bixbyite In2O3, In-site Pd (Pd_In), charge 0, spin 1/2, on the In site with 6 O at a mean 2.18 Å, about Ci symmetry, nucleus: In with 6 O at 2.14 to 2.24 Å, 3.35 Å from the atom with the most spin, mean of 2 alike, the lower in axial coupling's size of 2 such
functional: HSE06 hybrid DFT
remark: rough, as it's sensitive to the k-mesh; the isotropic part lacks core polarization
principal ¹¹⁵In hyperfine value (smallest in size): -33.5 MHz
principal ¹¹⁵In hyperfine value (middle in size): -35.5 MHz
principal ¹¹⁵In hyperfine value (largest in size): -36.2 MHz